Calculations on Al1 Ni1 Sr2 (R3m, No. 160) with PBEsol yield a volume of 31.2 Å³ per atom. Calculations on Al1 As1 B2 P2 (I-4m2, No. 119) ((100) plane strained biaxially by +3%, remaining dimensions unchanged) with r²SCAN yield a theoretical band gap of 0.82 eV. Calculations on Ag2 Au1 Sn2 (P3m1, No. 156) with r²SCAN yield a density of states within about 0.2 eV of the Fermi level of 0.341 states/eV per atom, a Drude plasma energy (mean over directions) of 6.196 eV, a Drude plasma energy (in the basal plane) of 6.744 eV, a Drude plasma energy (along c) of 4.918 eV, a resistivity times mean free path, ρλ (mean over directions) of 13.85 10⁻¹⁶ Ω m² and a resistivity times mean free path, ρλ (in the basal plane) of 12.01 10⁻¹⁶ Ω m². With MS2, we obtain for Bi1 K2 Na1 (F-43m, No. 216) a theoretical band gap of 0.29 eV. With HSE12s, we obtain for Al1 C2 K1 O6 (R-3, No. 148) a theoretical smallest direct gap of 7.638 eV. With PBEsol, we obtain for Pb1 S2 Se2 Zn3 (Pm, No. 6) (constrained to the HgZn3S2Se2 lattice) (remark: without LO-TO splitting) a highest zone-center phonon of 352 cm⁻¹. With PBEsol, we obtain for Ba1 Co1 O6 Si1 (P312, No. 149) (remark: not the ground state; without LO-TO splitting) a highest zone-center phonon of 703 cm⁻¹. With PET-OMat-S (machine-learned potential), we obtain for MgSc2In (P4/mmm) a lowest optical phonon at the zone centre (negative if imaginary) of 128.6 cm⁻¹. With HSE06, we obtain for reidite (ZrSiO4) a theoretical smallest direct gap of 6.085 eV. With r2SCAN+D4, we obtain for antifluorite Mg2C a theoretical band gap of 1.12 eV. Calculations on NaAlI4 (I-4) with PBEsol yield a bulk modulus of 5 GPa. With RPA@r2SCAN, we obtain for Al3 Ga1 N2 Sb2 (P3m1, No. 156) a formation energy of -0.33 eV per atom.